DFT results

r2SCAN run on DyGaO3 (space group #62), at 600 K finished: κL = 3.6 W/m·K, isotope-pure lattice thermal conductivity (LTC) = 3.6 W/m·K, κL at 100 nm grain size = 2.9 W/m·K, phonon thermal diffusivity Dph = 1.0 mm²/s, isochoric volumetric heat capacity = 3.54 MJ/(m³ K), mode-heat-capacity-weighted average anharmonic linewidth as a percentage of frequency = 5.0
HSE06 + SOC run on AgCuS (space group #63), electron carriers finished: 900 K Seebeck coefficient when doped to 1e+18 carriers per cubic centimeter = -656 uV/K, 900 K Seebeck coefficient when doped to 1e+19 carriers per cubic centimeter = -482 uV/K, 900 K Seebeck coefficient when doped to 1e+20 carriers per cubic centimeter = -294 uV/K, 900 K Seebeck coefficient when doped to 1e+21 carriers per cubic centimeter = -124 uV/K
r²SCAN+U run on Ca2TiMoO6 (space group #2) finished: F_vib including zero-point energy at 50 K = 64 meV atom⁻¹, F_vib including zero-point energy at 100 K = 63 meV atom⁻¹, F_vib including zero-point energy at 200 K = 55 meV atom⁻¹, F_vib including zero-point energy at 298 K = 39 meV atom⁻¹, F_vib including zero-point energy at 600 K = -46 meV atom⁻¹, F_vib including zero-point energy at 1000 K = -214 meV atom⁻¹
r2SCAN run on Sn2Nb2O7 (space group #12) finished: ε∞ = 5.75, ionic dielectric constant ε_ion = 41.0, index of refraction (n) = 2.40, birefringence magnitude = 0.105, sub-gap reflectivity R = 0.169, αe = 23.0 Å³ per formula unit
r²SCAN + SOC run on BaSr2Hf2O7 (space group #139), holes finished: 300 K Seebeck coefficient when doped to 1e+18 carriers per cubic centimeter = 631 uV/K, 300 K Seebeck coefficient when doped to 1e+19 carriers per cubic centimeter = 433 uV/K, 300 K Seebeck coefficient when doped to 1e+20 carriers per cubic centimeter = 242 uV/K, 300 K Seebeck coefficient when doped to 1e+21 carriers per cubic centimeter = 111 uV/K
r2SCAN run on La3YO6 (space group #148) finished: strongest IR peak position = 268 cm-1, integrated intensity of the strongest infrared absorption band = 3746 km/mol, infrared intensity sum = 9173 km/mol, largest ωLO among the polar modes = 566 cm-1
r²SCAN+rVV10 run on Ba3Si2P4 (space group C2/c) finished: one-dimensional r.m.s. amplitude of vibration of barium atoms at 298 K = 0.114 Å, one-dimensional r.m.s. amplitude of vibration of silicon atoms at 298 K = 0.091 Å, one-dimensional r.m.s. amplitude of vibration of phosphorus atoms at 298 K = 0.100 Å
r²SCAN and r²SCAN+rVV10 run on BiInSe3 (space group #36) (remark: signs depend on the cell's orientation) finished: EO coefficient r33 = 14.2 pm/V, EO coefficient r23 = -6.91 pm/V, EO coefficient r13 = -5.71 pm/V, EO coefficient r51 = -4.91 pm/V, EO coefficient r42 = 2.16 pm/V